DFT results

r2SCAN + SOC run on Mo5Cr4 (space group I4/mmm) finished: magnetocrystalline anisotropy coefficient = -0.16 MJ/m³, magnetocrystalline energy = -0.032 meV per magnetic atom
r2SCAN + SOC run on Hf2MnGa2 (space group C2/m) finished: magnetocrystalline anisotropy coefficient = 0.54 MJ/m³, magnetocrystalline energy = 0.30 meV per magnetic atom